Calculated properties

RPBE//rev-vdW-DF2 gives CF3CCHC(CF3)O adsorbed on Al-terminated θ-CuAl2(001) (remark: the same calculation in rev-vdW-DF2 missed its lab check; the surface itself rearranges; some starts fell apart, so it may be short-lived) an E_f (vs. H2O(g), CH4(g), HF(g), H2(g)) of 9.79 eV. PBEsol on rescaled r2SCAN geometries gives a self-supporting film (orientation (10-10), thickness 1.77 nm) of hexagonal tungsten monocarbide (space group No. 187) (asymmetric slab of 14 atomic layers, C-terminated top surface) (remark: not checked against measurements) an energy per atom relative to the bulk crystal at 0 K of 0.293 eV/atom and an excess energy per unit nominal surface area at 0 K of 4.01 J/m². r2SCAN+rVV10 predicts that a Hf atom (in C9H24HfN3O3; bonded to 3 N, and to 2 O of the surface) of the adsorbed product of the step O-Hf(NEtMe)3* + O3 → O-Hf(NEtMe)2(NMeCHMe-OOOH)* (earlier: Hf(NEtMe)4 binds at O-H and loses NEtMe as HNEtMe) on hydroxylated α-cristobalite SiO2(101) (single silanols, 4.9 OH/nm²) (surface coverage 0.61 nm⁻²) (remark: the product may have lower forms) has a shortest Hf–N bond length of 2.03 Å, a longest Hf–N bond length of 2.11 Å, a closest Hf–O contact distance to the surface of 2.01 Å, a longest Hf–O bond length to the surface of 2.49 Å and a vertical distance above the highest heavy atom of the adsorbate-free surface of 1.4 Å. ωB97M-V//ωB97X-D3(BJ) gives gaseous TiCl2(O2CH) (name: dichloro(formato)titanium) (remark: not checked against measurements) an adiabatic electron affinity of 1.67 eV.